Relaxed structures from a DFT study of interstitial B at the Si core of the basal 90° Shockley partial in SiC (P63mc)

They can include metastable forms and reference structures, such as a clean host or a free molecule. Learned potentials proposed many of the starting structures, and made any amorphous part.

The defect in the dipole's cell (BC448Si448, charge +2, net moment 1 μB), relaxed in r2SCAN:
897
Lattice="19.5527 -20.1928 -1.5565 17.7566 20.1928 1.5522 0 0 12.3107" pbc="T T T"
Si 8.974 -2.386 -0.185
C 8.889 -5.503 -0.065
C 17.587 -17.964 -0.001
Si 19.381 -17.339 0
C 19.458 -15.448 -0.005
Si 15.948 -14.788 -0.006
Si 21.248 -14.823 -0.007
C 15.972 -12.902 -0.009
C 21.285 -12.921 -0.011
Si 14.211 -12.266 -0.011
Si 19.515 -12.287 -0.01
Si 24.854 -12.313 -0.019
C 14.206 -10.398 -0.014
C 19.521 -10.395 -0.01
C 24.866 -10.398 -0.014
Si 12.43 -9.786 -0.018
Si 17.743 -9.765 -0.011
Si 23.084 -9.758 -0.012
Si 28.433 -9.765 -0.017
C 12.411 -7.915 -0.022
C 17.72 -7.873 -0.011
C 23.077 -7.843 -0.01
C 28.441 -7.829 -0.012
Si 8.883 -7.351 -0.039
Si 14.171 -7.281 -0.014
Si 19.488 -7.243 -0.009
Si 24.859 -7.203 -0.01
Si 30.236 -7.212 -0.016
C 14.129 -5.405 -0.009
C 19.435 -5.352 -0.007
C 24.833 -5.28 -0.006
C 30.261 -5.286 -0.017
Si 10.644 -4.886 -0.02
Si 5.41 -4.812 -0.021
Si 15.873 -4.748 -0.006
Si 21.197 -4.712 -0.008
Si 32.09 -4.699 -0.005
Si 26.62 -4.621 0.008
C 10.653 -3.056 -0.009
C 5.491 -2.926 -0.017
C 15.773 -2.857 0.002
C 21.082 -2.815 -0.007
C 32.174 -2.796 0
C 26.576 -2.639 0.039
Si 13.987 -2.254 0.004
Si 3.792 -2.238 0.014
Si 19.258 -2.201 -0.002
Si 24.648 -2.122 0.006
Si 30.403 -2.118 0.002
C 13.785 -0.366 0.029
C 19.047 -0.315 0.006
C 36.01 -0.304 0.009
Si 32.568 0.364 0.033
C 4.057 -0.346 0.077
C 30.779 -0.244 0.062
Si 5.935 0.243 0.126
Si 11.99 0.229 0.072
B 27.061 0.069 1.177
Si 9.405 0.204 1.203
C 8.072 -3.027 1.363
C 8.968 2.095 1.414
C 20.237 -17.98 1.542
C 22.122 -15.466 1.533
C 16.81 -15.43 1.533
Si 23.923 -14.852 1.524
Si 18.592 -14.805 1.532
C 13.328 -12.879 1.527
C 18.625 -12.911 1.529
C 23.954 -12.939 1.522
Si 16.86 -12.277 1.529
Si 22.18 -12.296 1.527
C 11.55 -10.408 1.521
C 16.86 -10.397 1.527
C 22.191 -10.394 1.527
C 27.54 -10.409 1.521
Si 9.773 -9.803 1.515
Si 15.086 -9.772 1.526
Si 20.409 -9.763 1.529
Si 25.76 -9.759 1.525
C 9.765 -7.942 1.506
C 15.063 -7.892 1.525
C 20.391 -7.862 1.53
C 25.762 -7.831 1.528
Si 11.529 -7.322 1.523
Si 16.823 -7.256 1.529
Si 22.166 -7.23 1.53
Si 27.547 -7.193 1.529
C 6.257 -5.456 1.515
C 11.508 -5.463 1.528
C 16.772 -5.371 1.532
C 22.119 -5.331 1.531
C 27.553 -5.256 1.536
Si 8.03 -4.875 1.456
Si 13.241 -4.786 1.529
Si 18.524 -4.728 1.533
Si 23.889 -4.682 1.532
Si 29.387 -4.665 1.536
C 2.89 -2.872 1.545
C 13.167 -2.896 1.542
C 18.412 -2.834 1.537
C 23.781 -2.782 1.532
C 29.456 -2.751 1.546
Si 6.373 -2.358 1.528
Si 11.395 -2.31 1.526
Si 16.606 -2.217 1.543
Si 21.934 -2.181 1.533
Si 33.133 -2.179 1.547
C 21.701 -0.297 1.531
Si 19.891 0.328 1.539
Si 25.111 0.464 1.48
C 19.728 2.219 1.538
C 24.96 2.322 1.524
Si 5.185 2.796 1.548
Si 10.752 2.757 1.516
Si 16.151 2.822 1.545
Si 21.467 2.866 1.532
Si 26.698 2.936 1.537
C 5.25 4.697 1.538
C 10.688 4.66 1.531
C 16.067 4.712 1.54
C 21.398 4.747 1.535
C 26.682 4.804 1.537
C 31.926 4.785 1.546
Si 7.058 5.306 1.509
Si 12.469 5.315 1.539
Si 17.835 5.356 1.539
Si 23.146 5.401 1.533
Si 28.43 5.465 1.541
C 7.078 7.229 1.527
C 12.444 7.227 1.54
C 17.798 7.25 1.539
C 23.12 7.277 1.534
C 28.426 7.322 1.538
Si 10.655 7.852 1.537
Si 16.012 7.87 1.541
Si 21.341 7.888 1.536
Si 26.652 7.92 1.533
C 10.658 9.773 1.542
C 16.007 9.765 1.543
C 21.33 9.763 1.538
C 26.644 9.776 1.529
Si 14.23 10.4 1.544
Si 19.558 10.396 1.541
Si 24.867 10.385 1.533
C 14.252 12.31 1.548
C 19.573 12.286 1.544
C 24.866 12.25 1.531
Si 16.042 12.927 1.548
Si 21.348 12.898 1.541
C 21.39 14.78 1.544
Si 27.642 -2.17 1.61
C 11.155 -0.421 1.593
C 1.347 -0.317 1.56
C 16.392 -0.332 1.562
C 33.401 -0.285 1.556
Si 3.157 0.302 1.574
Si 14.567 0.285 1.585
Si 35.193 0.337 1.555
Si 30.003 0.414 1.596
C 3.356 2.194 1.556
C 14.382 2.178 1.55
C 30.085 2.303 1.555
Si 31.876 2.906 1.551
C 16.097 14.823 1.553
Si 17.895 15.448 1.553
C 18.006 17.346 1.561
Si 16.261 17.992 1.562
C 6.745 -0.522 1.761
C 28.249 -0.273 1.95
C 8.277 -0.527 2.473
Si 8.808 -2.357 2.906
Si 8.882 -7.337 3.041
C 8.878 -5.479 3.018
Si 10.617 -4.83 3.048
C 24.365 -0.255 3.039
Si 7.943 2.718 2.973
C 7.955 4.642 3.027
C 17.581 -17.963 3.077
Si 19.376 -17.339 3.078
C 19.455 -15.447 3.072
Si 15.958 -14.776 3.072
Si 21.246 -14.822 3.07
C 15.978 -12.895 3.069
C 21.283 -12.92 3.066
Si 14.212 -12.271 3.068
Si 19.514 -12.287 3.069
Si 24.856 -12.315 3.059
C 14.207 -10.403 3.065
C 19.52 -10.396 3.068
C 24.867 -10.4 3.063
Si 12.433 -9.791 3.06
Si 17.742 -9.766 3.068
Si 23.084 -9.761 3.066
Si 28.433 -9.765 3.062
C 12.418 -7.925 3.056
C 17.719 -7.874 3.068
C 23.075 -7.848 3.068
C 28.442 -7.83 3.068
Si 14.172 -7.282 3.062
Si 19.488 -7.244 3.069
Si 24.854 -7.21 3.068
Si 30.236 -7.212 3.076
C 14.132 -5.406 3.064
C 19.435 -5.353 3.071
C 24.826 -5.294 3.07
C 30.263 -5.286 3.087
Si 5.41 -4.817 3.065
Si 15.872 -4.747 3.071
Si 21.197 -4.712 3.071
Si 32.093 -4.7 3.08
Si 26.612 -4.646 3.073
C 5.497 -2.94 3.075
C 10.575 -2.936 3.056
C 15.768 -2.854 3.078
C 21.084 -2.816 3.074
C 32.183 -2.797 3.092
C 26.558 -2.709 3.07
Si 3.787 -2.248 3.085
Si 13.977 -2.247 3.085
Si 19.261 -2.202 3.076
Si 24.66 -2.137 3.056
Si 30.417 -2.112 3.097
C 13.697 -0.366 3.14
C 3.972 -0.35 3.117
C 19.058 -0.316 3.078
C 36.021 -0.304 3.1
C 30.834 -0.235 3.097
Si 0.519 0.321 3.108
Si 17.247 0.311 3.088
Si 22.532 0.356 3.059
Si 32.6 0.37 3.094
C 6.069 2.131 3.071
C 11.662 2.12 3.087
C 17.072 2.204 3.081
C 22.363 2.242 3.069
C 32.717 2.261 3.089
C 27.552 2.368 3.128
Si 2.494 2.831 3.099
Si 13.451 2.783 3.089
Si 18.823 2.844 3.075
Si 24.082 2.916 3.07
Si 34.501 2.877 3.087
Si 29.295 3.015 3.092
C 13.377 4.681 3.08
C 18.741 4.729 3.075
C 24.039 4.785 3.072
C 29.306 4.856 3.08
Si 9.759 5.278 3.065
Si 15.155 5.335 3.08
Si 20.497 5.375 3.072
Si 25.787 5.437 3.068
Si 31.079 5.447 3.083
C 9.758 7.208 3.075
C 15.122 7.239 3.08
C 20.463 7.261 3.074
C 25.773 7.302 3.069
Si 7.979 7.86 3.069
Si 13.333 7.859 3.081
Si 18.681 7.879 3.077
Si 23.995 7.904 3.07
Si 29.313 7.926 3.077
C 13.332 9.768 3.083
C 18.673 9.765 3.079
C 23.985 9.767 3.071
Si 11.554 10.416 3.081
Si 16.899 10.398 3.082
Si 22.211 10.391 3.076
C 11.569 12.344 3.086
C 16.919 12.297 3.086
C 22.218 12.269 3.078
Si 13.37 12.946 3.087
Si 18.701 12.917 3.085
Si 23.99 12.87 3.07
C 13.414 14.85 3.092
C 18.755 14.807 3.089
Si 20.541 15.427 3.086
Si 15.229 15.462 3.093
C 15.335 17.362 3.101
Si 18.916 17.978 3.101
Si 5.767 0.24 3.15
Si 11.818 0.22 3.188
Si 27.9 0.594 3.549
Si 8.34 0.213 4.295
C 8.058 -3.007 4.496
C 8.797 2.081 4.504
C 20.231 -17.979 4.617
C 22.12 -15.465 4.608
C 16.807 -15.433 4.612
Si 23.922 -14.851 4.599
Si 18.59 -14.807 4.612
C 13.323 -12.888 4.606
C 18.624 -12.913 4.608
C 23.954 -12.939 4.598
Si 16.859 -12.278 4.609
Si 22.18 -12.297 4.604
C 11.55 -10.408 4.599
C 16.86 -10.397 4.607
C 22.19 -10.396 4.605
C 27.539 -10.411 4.598
Si 9.773 -9.804 4.59
Si 15.085 -9.773 4.604
Si 20.409 -9.763 4.607
Si 25.76 -9.761 4.603
C 9.765 -7.944 4.579
C 15.061 -7.891 4.603
C 20.392 -7.861 4.608
C 25.76 -7.834 4.606
Si 11.528 -7.32 4.586
Si 16.822 -7.256 4.606
Si 22.167 -7.229 4.608
Si 27.545 -7.194 4.609
C 6.257 -5.462 4.596
C 11.507 -5.458 4.581
C 16.77 -5.372 4.609
C 22.123 -5.328 4.609
C 27.536 -5.255 4.617
Si 8.021 -4.867 4.555
Si 13.247 -4.797 4.603
Si 18.522 -4.728 4.61
Si 23.897 -4.68 4.612
Si 29.341 -4.618 4.614
C 2.892 -2.866 4.626
C 13.181 -2.918 4.613
C 18.409 -2.835 4.612
C 23.807 -2.769 4.613
C 29.337 -2.626 4.62
Si 11.414 -2.364 4.626
Si 6.378 -2.299 4.611
Si 16.607 -2.218 4.616
Si 21.944 -2.18 4.611
Si 33.14 -2.178 4.625
Si 27.388 -2.1 4.648
C 16.403 -0.332 4.622
C 21.713 -0.295 4.604
C 33.383 -0.283 4.641
Si 14.592 0.287 4.639
Si 19.891 0.329 4.613
Si 35.181 0.339 4.637
Si 25.086 0.406 4.602
Si 30.047 0.551 4.568
C 3.369 2.188 4.641
C 14.397 2.18 4.622
C 19.723 2.219 4.613
C 24.957 2.292 4.614
C 30.15 2.397 4.63
Si 10.683 2.684 4.599
Si 5.205 2.781 4.632
Si 16.158 2.825 4.619
Si 21.46 2.868 4.606
Si 31.913 2.948 4.629
Si 26.656 3.003 4.621
C 10.655 4.619 4.61
C 5.257 4.687 4.618
C 16.072 4.714 4.617
C 21.395 4.749 4.608
C 26.662 4.845 4.62
C 31.944 4.813 4.623
Si 7.065 5.292 4.589
Si 12.452 5.295 4.616
Si 17.837 5.358 4.614
Si 23.138 5.417 4.602
Si 28.428 5.461 4.621
C 7.081 7.221 4.604
C 12.436 7.216 4.617
C 17.8 7.251 4.616
C 23.117 7.288 4.607
C 28.427 7.32 4.618
Si 10.653 7.852 4.614
Si 16.013 7.87 4.618
Si 21.338 7.892 4.611
Si 26.651 7.921 4.608
C 10.658 9.773 4.618
C 16.008 9.765 4.62
C 21.328 9.766 4.615
C 26.643 9.776 4.605
Si 14.231 10.402 4.621
Si 19.557 10.397 4.618
Si 24.868 10.388 4.609
C 14.252 12.31 4.625
C 19.571 12.286 4.623
C 24.867 12.255 4.608
Si 16.043 12.927 4.626
Si 21.347 12.898 4.619
C 16.098 14.823 4.631
C 21.389 14.779 4.623
Si 17.896 15.449 4.63
C 18.009 17.347 4.64
Si 16.264 17.992 4.642
C 6.595 -0.403 4.691
C 1.361 -0.318 4.657
Si 3.184 0.298 4.677
C 11.024 -0.534 4.837
C 26.845 -0.252 4.761
C 9.483 -0.555 5.514
Si 8.974 -2.386 5.971
Si 15.943 -14.792 6.149
Si 21.246 -14.824 6.148
C 15.97 -12.905 6.146
C 21.284 -12.922 6.145
Si 14.207 -12.273 6.145
Si 19.514 -12.288 6.146
Si 24.854 -12.314 6.137
C 14.204 -10.403 6.142
C 19.52 -10.397 6.145
C 24.865 -10.401 6.141
Si 12.43 -9.786 6.138
Si 17.743 -9.765 6.145
Si 23.083 -9.761 6.144
Si 28.434 -9.769 6.138
C 12.411 -7.915 6.134
C 17.719 -7.874 6.145
C 23.074 -7.849 6.146
C 28.444 -7.838 6.143
Si 8.883 -7.351 6.117
Si 14.17 -7.281 6.142
Si 19.487 -7.244 6.146
Si 24.855 -7.212 6.146
Si 30.236 -7.215 6.139
C 8.89 -5.504 6.091
C 14.129 -5.405 6.146
C 19.433 -5.353 6.148
C 30.262 -5.291 6.137
Si 10.644 -4.886 6.135
Si 5.41 -4.812 6.134
Si 15.872 -4.748 6.149
Si 21.194 -4.712 6.147
Si 32.087 -4.697 6.149
C 10.653 -3.056 6.146
C 5.491 -2.926 6.138
C 21.077 -2.816 6.144
Si 19.255 -2.2 6.15
Si 30.393 -2.119 6.147
C 30.7 -0.225 6.141
C 11.689 2.121 6.142
C 22.344 2.249 6.146
Si 7.955 2.722 6.092
Si 24.047 2.952 6.13
C 7.959 4.645 6.127
C 24.025 4.812 6.137
Si 9.76 5.281 6.145
Si 20.496 5.376 6.149
Si 25.77 5.47 6.144
C 25.767 7.323 6.147
Si 7.979 7.859 6.146
Si 23.989 7.912 6.147
C 23.982 9.773 6.149
Si 23.991 12.867 6.15
C 17.577 -17.965 6.156
Si 19.375 -17.342 6.157
C 19.455 -15.45 6.151
C 24.826 -5.296 6.151
Si 26.614 -4.649 6.171
C 15.773 -2.857 6.157
C 32.169 -2.789 6.15
C 26.561 -2.712 6.209
Si 13.986 -2.253 6.159
Si 3.792 -2.238 6.17
Si 24.653 -2.133 6.176
C 13.785 -0.366 6.183
C 4.057 -0.346 6.234
C 19.044 -0.315 6.151
C 36.001 -0.303 6.18
C 24.314 -0.245 6.16
Si 11.99 0.229 6.227
Si 0.501 0.323 6.185
Si 17.231 0.311 6.164
Si 22.501 0.361 6.154
Si 32.534 0.374 6.157
C 6.101 2.14 6.187
C 17.066 2.204 6.16
C 32.708 2.258 6.167
C 27.502 2.372 6.171
Si 2.489 2.833 6.174
Si 13.464 2.794 6.153
Si 18.819 2.844 6.154
Si 34.495 2.873 6.169
Si 29.282 2.971 6.173
C 13.382 4.688 6.155
C 18.74 4.729 6.153
C 29.291 4.827 6.163
Si 15.159 5.338 6.155
Si 31.069 5.434 6.161
C 9.76 7.21 6.152
C 15.124 7.24 6.156
C 20.464 7.262 6.151
Si 13.334 7.858 6.155
Si 18.681 7.879 6.155
Si 29.312 7.927 6.155
C 13.334 9.765 6.158
C 18.672 9.765 6.157
Si 11.556 10.41 6.158
Si 16.898 10.398 6.16
Si 22.209 10.393 6.153
C 11.575 12.332 6.163
C 16.919 12.298 6.164
C 22.217 12.271 6.156
Si 13.372 12.944 6.166
Si 18.701 12.918 6.163
C 13.419 14.847 6.172
C 18.754 14.809 6.168
Si 20.541 15.43 6.165
Si 15.23 15.462 6.171
C 15.339 17.362 6.179
Si 18.917 17.979 6.183
Si 5.936 0.243 6.282
Si 27.315 0.56 6.331
Si 9.406 0.204 7.358
C 8.072 -3.028 7.518
Si 8.03 -4.876 7.611
C 8.969 2.095 7.57
C 20.233 -17.981 7.697
C 22.121 -15.467 7.688
C 16.804 -15.434 7.688
Si 23.922 -14.853 7.68
Si 18.587 -14.808 7.687
C 13.322 -12.89 7.683
C 18.623 -12.913 7.685
C 23.954 -12.94 7.678
Si 16.858 -12.28 7.684
Si 22.18 -12.298 7.683
C 11.549 -10.408 7.677
C 16.86 -10.398 7.682
C 22.19 -10.396 7.683
C 27.54 -10.411 7.677
Si 9.772 -9.803 7.672
Si 15.085 -9.774 7.681
Si 20.408 -9.764 7.684
Si 25.76 -9.762 7.68
C 9.764 -7.942 7.663
C 15.062 -7.893 7.68
C 20.389 -7.864 7.685
C 25.761 -7.837 7.684
Si 11.529 -7.322 7.678
Si 16.823 -7.256 7.684
Si 22.163 -7.232 7.685
Si 27.549 -7.204 7.684
C 6.257 -5.456 7.671
C 11.509 -5.463 7.683
C 16.771 -5.371 7.687
C 22.114 -5.334 7.686
C 27.558 -5.281 7.689
Si 13.241 -4.786 7.684
Si 18.523 -4.727 7.688
Si 23.884 -4.688 7.685
Si 29.387 -4.673 7.692
C 2.889 -2.871 7.701
C 13.167 -2.896 7.697
C 18.41 -2.833 7.691
C 23.764 -2.788 7.682
C 29.456 -2.768 7.698
Si 6.374 -2.358 7.683
Si 11.395 -2.31 7.681
Si 16.605 -2.216 7.698
Si 21.922 -2.179 7.685
Si 33.111 -2.178 7.703
Si 27.658 -2.149 7.687
C 11.155 -0.421 7.748
C 1.346 -0.318 7.718
C 16.391 -0.331 7.715
C 21.667 -0.294 7.678
C 28.215 -0.281 7.654
C 33.32 -0.28 7.717
Si 3.156 0.302 7.73
Si 14.567 0.285 7.739
Si 19.872 0.329 7.688
Si 35.153 0.339 7.714
Si 29.946 0.405 7.711
Si 25.021 0.569 7.695
C 3.355 2.194 7.712
C 14.382 2.178 7.705
C 19.718 2.221 7.692
C 30.087 2.284 7.701
C 24.894 2.413 7.683
Si 5.185 2.796 7.703
Si 10.753 2.757 7.671
Si 16.151 2.822 7.7
Si 21.453 2.873 7.687
Si 31.868 2.9 7.705
Si 26.632 3.056 7.684
C 5.25 4.697 7.693
C 10.689 4.66 7.686
C 16.068 4.712 7.695
C 21.392 4.752 7.689
C 31.92 4.779 7.7
C 26.656 4.88 7.686
Si 7.058 5.306 7.665
Si 12.47 5.315 7.694
Si 17.836 5.356 7.693
Si 23.136 5.416 7.687
Si 28.427 5.468 7.697
C 7.078 7.229 7.682
C 12.445 7.226 7.695
C 17.799 7.251 7.694
C 23.117 7.288 7.688
C 28.427 7.325 7.694
Si 10.656 7.851 7.693
Si 16.012 7.87 7.696
Si 21.338 7.892 7.691
Si 26.65 7.927 7.688
C 10.659 9.771 7.697
C 16.007 9.765 7.699
C 21.328 9.767 7.693
C 26.644 9.781 7.684
Si 14.23 10.401 7.7
Si 19.557 10.397 7.696
Si 24.866 10.387 7.688
C 14.251 12.31 7.705
C 19.572 12.287 7.7
C 24.866 12.251 7.687
Si 16.042 12.928 7.705
Si 21.347 12.9 7.696
C 16.096 14.824 7.711
C 21.39 14.781 7.7
Si 17.894 15.449 7.709
C 18.003 17.347 7.719
Si 16.257 17.993 7.721
C 6.746 -0.523 7.917
C 8.278 -0.527 8.629
Si 27.207 0.567 8.907
Si 8.809 -2.357 9.061
Si 7.944 2.718 9.129
C 17.575 -17.964 9.232
Si 19.372 -17.34 9.232
C 19.453 -15.448 9.227
Si 15.953 -14.78 9.226
Si 21.245 -14.823 9.225
C 15.976 -12.898 9.224
C 21.283 -12.921 9.222
Si 14.211 -12.273 9.221
Si 19.513 -12.288 9.223
Si 24.856 -12.315 9.214
C 14.207 -10.404 9.219
C 19.52 -10.396 9.223
C 24.867 -10.401 9.219
Si 12.433 -9.791 9.216
Si 17.742 -9.766 9.222
Si 23.084 -9.761 9.221
Si 28.434 -9.767 9.219
C 12.418 -7.926 9.212
C 17.719 -7.874 9.223
C 23.074 -7.848 9.223
C 28.442 -7.833 9.227
Si 8.882 -7.338 9.197
Si 14.172 -7.282 9.217
Si 19.487 -7.244 9.224
Si 24.854 -7.21 9.221
Si 30.235 -7.213 9.233
C 8.879 -5.479 9.174
C 14.132 -5.406 9.219
C 19.433 -5.353 9.227
C 24.825 -5.295 9.221
C 30.26 -5.29 9.245
Si 5.41 -4.818 9.22
Si 10.617 -4.83 9.204
Si 15.872 -4.746 9.226
Si 21.195 -4.712 9.226
Si 32.084 -4.696 9.236
Si 26.612 -4.645 9.205
C 5.497 -2.941 9.23
C 10.575 -2.936 9.212
C 15.769 -2.853 9.234
C 21.078 -2.815 9.228
C 32.163 -2.788 9.249
C 26.555 -2.712 9.169
Si 3.787 -2.248 9.24
Si 13.977 -2.247 9.241
Si 19.256 -2.199 9.231
Si 24.64 -2.13 9.193
C 19.048 -0.314 9.233
C 24.255 -0.251 9.191
C 36.002 -0.303 9.249
Si 17.242 0.312 9.243
Si 22.472 0.359 9.213
C 6.07 2.131 9.226
C 11.663 2.12 9.242
C 17.069 2.204 9.237
C 22.336 2.249 9.228
C 32.701 2.256 9.245
C 27.497 2.37 9.189
Si 13.452 2.782 9.245
Si 18.819 2.845 9.233
Si 34.488 2.871 9.244
Si 24.041 2.952 9.236
Si 29.273 2.959 9.23
C 7.955 4.641 9.182
C 13.377 4.681 9.235
C 18.741 4.73 9.232
C 24.022 4.812 9.236
C 29.29 4.82 9.232
Si 9.76 5.277 9.22
Si 15.156 5.335 9.236
Si 20.496 5.377 9.231
Si 31.067 5.43 9.239
Si 25.768 5.47 9.229
C 9.759 7.207 9.23
C 15.123 7.239 9.235
C 20.464 7.263 9.231
C 25.766 7.323 9.228
Si 7.979 7.859 9.225
Si 13.333 7.859 9.236
Si 18.682 7.879 9.233
Si 23.988 7.912 9.229
Si 29.312 7.926 9.232
C 13.332 9.767 9.238
C 18.672 9.765 9.235
C 23.982 9.773 9.228
Si 11.554 10.415 9.237
Si 16.899 10.399 9.238
Si 22.209 10.394 9.232
C 11.568 12.343 9.242
C 16.919 12.297 9.242
C 22.217 12.271 9.234
Si 13.368 12.948 9.243
Si 18.701 12.918 9.241
Si 23.99 12.87 9.226
C 18.754 14.808 9.245
C 13.41 14.854 9.249
Si 20.541 15.427 9.242
Si 15.223 15.466 9.249
Si 30.386 -2.118 9.257
C 3.974 -0.35 9.272
C 13.699 -0.366 9.296
C 30.662 -0.223 9.301
Si 5.768 0.24 9.305
Si 11.819 0.22 9.343
Si 0.509 0.321 9.26
Si 32.508 0.374 9.269
Si 2.492 2.83 9.254
C 15.321 17.369 9.257
Si 18.914 17.979 9.258
C 26.794 -0.242 10.485
Si 8.341 0.213 10.45
Si 9.773 -9.805 10.747
C 9.766 -7.944 10.735
Si 11.528 -7.32 10.742
C 11.507 -5.457 10.736
Si 8.021 -4.867 10.71
C 8.058 -3.007 10.651
Si 27.379 -2.072 10.728
Si 25.05 0.399 10.727
C 8.797 2.081 10.66
C 24.947 2.291 10.748
Si 26.644 3.006 10.735
Si 7.065 5.292 10.744
C 20.232 -17.978 10.77
C 22.12 -15.464 10.762
C 16.807 -15.433 10.767
Si 23.922 -14.851 10.754
Si 18.59 -14.807 10.767
C 13.327 -12.881 10.762
C 18.624 -12.912 10.764
C 23.954 -12.939 10.754
Si 16.859 -12.279 10.763
Si 22.18 -12.297 10.76
C 11.55 -10.41 10.754
C 16.86 -10.397 10.762
C 22.191 -10.395 10.761
C 27.539 -10.41 10.754
Si 15.085 -9.772 10.758
Si 20.409 -9.762 10.761
Si 25.76 -9.759 10.758
C 15.062 -7.89 10.758
C 20.392 -7.861 10.763
C 25.76 -7.831 10.761
Si 16.823 -7.256 10.761
Si 22.167 -7.227 10.762
Si 27.543 -7.187 10.763
C 6.258 -5.463 10.752
C 16.771 -5.371 10.764
C 22.124 -5.327 10.764
C 27.532 -5.24 10.766
Si 13.247 -4.797 10.758
Si 18.523 -4.728 10.766
Si 23.898 -4.677 10.76
Si 29.337 -4.613 10.769
C 2.892 -2.866 10.78
C 13.182 -2.917 10.769
C 18.41 -2.834 10.77
C 23.805 -2.77 10.759
C 29.331 -2.623 10.777
Si 11.414 -2.364 10.782
Si 6.378 -2.299 10.766
Si 16.607 -2.217 10.773
Si 21.937 -2.177 10.764
Si 33.129 -2.178 10.78
C 6.595 -0.403 10.846
C 1.361 -0.318 10.806
C 16.404 -0.331 10.781
C 21.682 -0.295 10.765
C 33.354 -0.283 10.788
Si 3.184 0.297 10.829
Si 14.592 0.287 10.797
Si 19.877 0.328 10.773
Si 35.165 0.339 10.786
C 3.369 2.188 10.795
C 14.397 2.18 10.779
C 19.718 2.22 10.774
C 30.137 2.378 10.782
Si 10.683 2.684 10.755
Si 5.205 2.781 10.787
Si 16.158 2.825 10.776
Si 21.454 2.869 10.771
Si 31.898 2.937 10.782
C 10.655 4.619 10.766
C 5.257 4.687 10.773
C 16.072 4.714 10.773
C 21.393 4.751 10.77
C 26.658 4.847 10.755
C 31.939 4.805 10.779
Si 12.452 5.295 10.771
Si 17.837 5.358 10.772
Si 23.137 5.418 10.773
Si 28.428 5.456 10.77
C 7.081 7.221 10.76
C 12.436 7.215 10.773
C 17.8 7.251 10.772
C 23.116 7.288 10.771
C 28.427 7.317 10.769
Si 10.653 7.851 10.77
Si 16.013 7.87 10.773
Si 21.338 7.892 10.771
Si 26.651 7.919 10.769
C 10.658 9.772 10.774
C 16.007 9.765 10.776
C 21.328 9.766 10.771
C 26.644 9.774 10.764
Si 14.231 10.402 10.776
Si 19.557 10.397 10.774
Si 24.868 10.387 10.766
C 14.252 12.311 10.78
C 19.572 12.286 10.778
C 24.867 12.255 10.764
Si 16.042 12.929 10.781
Si 21.347 12.898 10.775
C 16.095 14.826 10.785
C 21.389 14.778 10.778
Si 17.894 15.45 10.786
C 18.003 17.349 10.794
Si 16.255 17.993 10.796
Si 29.978 0.528 10.896
C 11.025 -0.534 10.992
C 9.483 -0.555 11.669
Si 27.794 0.627 11.715
C 27.543 2.4 12.244
Si 7.955 2.722 12.248
C 24.306 -0.255 12.285
Si 0.505 0.323 12.332
Si 17.233 0.311 12.325
Si 22.507 0.354 12.297
C 6.101 2.14 12.342
C 11.689 2.121 12.298
C 17.067 2.203 12.318
C 22.357 2.243 12.304
C 32.708 2.255 12.325
Si 2.49 2.834 12.328
Si 13.464 2.794 12.309
Si 18.819 2.843 12.313
Si 24.077 2.918 12.294
Si 34.494 2.873 12.325
Si 29.296 3.007 12.314
C 7.959 4.645 12.282
C 13.382 4.688 12.31
C 18.74 4.729 12.311
C 24.037 4.786 12.302
C 29.305 4.851 12.318
Si 9.76 5.281 12.3
Si 15.158 5.338 12.31
Si 20.496 5.375 12.309
Si 25.787 5.434 12.311
Si 31.077 5.443 12.317
C 9.759 7.21 12.307
C 15.124 7.24 12.312
C 20.463 7.261 12.309
C 25.773 7.3 12.309
Si 7.979 7.859 12.302
Si 13.334 7.858 12.31
Si 18.681 7.879 12.311
Si 23.995 7.903 12.308
Si 29.313 7.924 12.31
C 13.334 9.765 12.313
C 18.672 9.765 12.313
C 23.985 9.767 12.306
Si 11.556 10.411 12.314
Si 16.899 10.398 12.315
Si 22.211 10.39 12.309
C 11.575 12.332 12.32
C 16.919 12.298 12.319
C 22.218 12.268 12.311
Si 13.371 12.945 12.32
Si 18.701 12.918 12.318
Si 23.991 12.867 12.305
C 13.417 14.848 12.325
C 18.754 14.808 12.322
Si 20.541 15.43 12.32
Si 15.228 15.464 12.326
C 15.332 17.364 12.334
Si 18.916 17.979 12.336
